Computed values

| crystal | space group | case | theory | remark | surface energy γ [J m⁻²] |
|---|---|---|---|---|---|
| AlFeCu2O4(10-10) slab | P-3m1, No. 164 | thickness t = 7.3 Å | r²SCAN | - | 0.90 |
| BeSrSbH(11-20) slab | P3m1, No. 156 | thickness t = 16.8 Å | MS-PBEl | doubtful: it includes the strain energy of another functional's geometry | 0.66 |
| Sc2N | I41/amd | (001) surface, 11.8 Å film | r2SCAN+rVV10 | doubtful: it includes the strain energy of another functional's geometry | 1.49 |
| Cu2YCaGe2(11-20) slab | P-3m1, No. 164 | thickness t = 8.4 Å | HSE06 | doubtful: it includes the strain energy of another functional's geometry | 1.29 |
| Nb8Au | I4/mmm | (110) surface, 13.7 Å film | HSE06 | doubtful: it includes the strain energy of another functional's geometry | 2.75 |
| NiScMg(110) slab | P4/mmm, No. 123 | thickness t = 9.0 Å | HSEsol | doubtful: it includes the strain energy of another functional's geometry | 1.26 |
| Ta2Fe3Ga | P63/mmc | (10-10) surface, 12.5 Å film | SevenNet-l3i5 (machine-learned potential) | - | 2.22 |
| Zn3CdS4(010) slab | Pmn21, No. 31 | thickness t = 13.4 Å | PET-MAD-S 1.6 (machine-learned potential) | - | 0.58 |
| Ti2PtSi2 | P4/mbm | (100) surface, 12.4 Å film | PBEsol | - | 2.27 |
| TaCoNi2 | I-4m2 | (100) surface, 9.1 Å film | SevenNet-l3i5 (machine-learned potential) | - | 2.13 |
| AgPd4(10-11) slab | R-3m, No. 166 | thickness t = 4.8 Å | r²SCAN | - | 1.63 |
| NbAlO4(010) slab | C2/c, No. 15 | thickness t = 5.0 Å | SOGGA | doubtful: it includes the strain energy of another functional's geometry | 1.66 |
| Al3AgY3Ge2(10-10) slab | P-62m, No. 189 | thickness t = 18.1 Å | r²SCAN | - | 1.12 |
| Sn3TiSr(11-20) slab | P63/mmc, No. 194 | thickness t = 6.9 Å | HISS | doubtful: it includes the strain energy of another functional's geometry | 1.07 |
| Ba2SbSnP | P21/m | (100) surface, 22.1 Å film | HSE06 | - | 0.27 |
| W2Ti(100) slab | I4/mmm, No. 139 | thickness t = 11.0 Å | rev-vdW-DF2 | doubtful: it includes the strain energy of another functional's geometry | 3.44 |
| Cu5Ni4(100) slab | I4/mmm, No. 139 | thickness t = 11.2 Å | HSE06 | doubtful: it includes the strain energy of another functional's geometry | 1.04 |
| La6NO5(010) slab | C2/m, No. 12 | thickness t = 5.4 Å | r²SCAN | - | 1.34 |
| SnSc2O2(100) slab | I4/mmm, No. 139 | thickness t = 5.3 Å | PBEsol | - | 1.03 |
| In2Zn2O5(11-20) slab | R3m, No. 160 | thickness t = 6.9 Å | r²SCAN | - | 0.99 |
| Ti2WNi | P4/mmm | (110) surface, 8.8 Å film | r²SCAN | - | 2.44 |
| NaSnF2Br | P21/m | (010) surface, 4.0 Å film | r²SCAN | - | 0.15 |
| SnPb4Te5(100) slab | Immm, No. 71 | thickness t = 6.8 Å | LDA | doubtful: it includes the strain energy of another functional's geometry | 0.59 |
| Fe2La3B2N3(100) slab | I4/mmm, No. 139 | thickness t = 7.3 Å | r²SCAN | - | 1.48 |
| RhSc3(110) slab | Pnma, No. 62 | thickness t = 7.8 Å | PBEsol | - | 1.47 |
| InIr2Ca2(100) slab | P4/mbm, No. 127 | thickness t = 10.3 Å | r2SCAN+SOC | doubtful: it includes the strain energy of another functional's geometry | 1.11 |
| W2VSi6(001) slab | C222, No. 21 | thickness t = 6.4 Å | PET-OMAD-S (machine-learned potential) | - | 2.12 |
| Co2Se3(0001) slab | R-3c, No. 167 | thickness t = 10.3 Å | PBEsol | - | 1.03 |
| Ni3PtSi4(010) slab | P21/m, No. 11 | thickness t = 8.5 Å | PBEsol | - | 1.92 |
| Zr3O2(10-11) slab | R-3c, No. 167 | thickness t = 13.8 Å | r²SCAN | - | 1.78 |
| Sr2Pd2Ga | C2/c | (100) surface, 9.8 Å film | HSE06 | doubtful: it includes the strain energy of another functional's geometry | 0.64 |
| NiMoSi(100) slab | Pnma, No. 62 | thickness t = 11.9 Å | PBEsol | - | 3.20 |